| crystal | space group | theory | formation energy from the elements [eV/atom] | measured |
|---|---|---|---|---|
| AlPO4 | C2 | DFT (r2SCAN) | -2.85 | AlPO4 (berlinite, P3121): formation enthalpy = -1733.4 kJ/mol (298.15 K) |
| tetragonal Al1 Fr1 H4 | No. 141 | DFT (r2SCAN) | -0.27 | - |
| monoclinic Au3 Co1 Sn6 | No. 14 | DFT (r2SCAN) | -0.02 | - |
| tetragonal Pd1 Si1 Sn2 Sr1 | No. 107 | DFT (r2SCAN) | -0.55 | - |